Simulation summary

linear response in r2SCAN predicts that Ag1 Al8 in P3̄m1 (spin-orbit: if heavy) has an electron-phonon coupling constant of 0.33.
linear response in r2SCAN predicts that C3 Nb2 Ti1 in C2/m has an electron-phonon coupling constant of 0.674.
linear response in r2SCAN predicts that ScZr2N3 in Immm has an electron-phonon coupling constant of 0.53.
linear response in r2SCAN gives Zr3Co3Al in Cmcm an electron-phonon coupling constant of 0.46.
linear response in r2SCAN gives NiAs-type titanium arsenide an electron-phonon coupling constant of 0.33.
linear response in r2SCAN gives Mg1 O1 Sc2 in R3̄m an electron-phonon coupling constant of 0.419.
linear response in r2SCAN gives Sc4MgZn5 in P4/mmm (spin-orbit: if heavy) an electron-phonon coupling constant of 0.32.
linear response in r2SCAN predicts that Ag1 Dy1 Tl2 in I4/mmm has an electron-phonon coupling constant of 0.48.
linear response in r2SCAN gives Al1 C4 Sc3 in Immm an electron-phonon coupling constant of 0.29.
linear response in r2SCAN gives N3 Sc1 Ti2 in Immm an electron-phonon coupling constant of 0.55.
linear response in r2SCAN predicts that Al4 In1 Ni5 in P4/mmm has an electron-phonon coupling constant of 0.29.
linear response in r2SCAN predicts that CrB-type YGe in Cmcm has an electron-phonon coupling constant of 0.32.
linear response in r2SCAN predicts that C2 N3 Ti8 in C2/m has an electron-phonon coupling constant of 0.36.
linear response in r2SCAN gives Cu1 Rh1 V6 in Pm3̄ an electron-phonon coupling constant of 0.55.
linear response in r2SCAN gives V₂GaC MAX phase an electron-phonon coupling constant of 0.32.
linear response in r2SCAN gives Dy3 Ga4 Sm2 in P2₁/c an electron-phonon coupling constant of 0.52.